Simulation summary

DFT (PBEsol) gives a neutral Ti vacancy in HfTiO4 [P21] (24-atom cell) (remark: doubtful: the moment doesn't fit the electron count, so bands are partly filled on this k-mesh) a net spin moment of the cell of 2.688 μB and a largest spin moment on one atom of 0.795 μB.
DFT (PBEsol) gives Sn₂Ge₃Se₂TeS₂ [No. 8] a volume of 24.4 Å³ per atom.
DFT (LDA) gives Pt3Al4 [C2/m] a theoretical band gap of 0.00 eV.
DFT (LDA) gives NbMoS₂Se₂ [No. 6] (remark: doubtful: it includes the strain energy of another functional's geometry) an energy of formation of -1.00 eV per atom.